First-principles data

We ran rev-vdW-DF2 on atomic Al adsorbed on Al-terminated θ-CuAl2(001) precovered with 8.2 F per nm² (A = 1.83 nm²) (remark: the surface itself rearranges; may include a further rebuilding of the surface) and found that its shortest bond from adsorbate Al to surface Al is 2.65 Å and its shortest bond from adsorbate Al to surface Cu is 2.79 Å.
When Al(N(CH3)2)(dmap) adsorbed on Al/Cu-terminated η2-CuAl(001) (axes b < c < a) (dmap: 1-dimethylamino-2-propoxide) is calculated with rev-vdW-DF2, the shortest bond from adsorbate Al to surface Al is 2.48 Å, the shortest bond from adsorbate O to surface Al is 1.93 Å, the shortest bond from adsorbate N to surface Al is 2.09 Å, the C-C bond length within the adsorbate is 1.52 Å, the Al-O bond length within the adsorbate is 1.86 Å and the C-O bond length within the adsorbate is 1.45 Å.
We ran rev-vdW-DF2 on Al(CH3CH(CH2)CH3)F bound to the Al termination of NiAl(100) and found that its shortest bond from adsorbate Al to surface Al is 2.70 Å, its shortest bond from adsorbate F to surface Al is 1.83 Å, its Al-C bond length within the adsorbate is 1.98 Å, its longest C-C bond length within the adsorbate is 1.54 Å and its Al-F bond length within the adsorbate is 1.90 Å.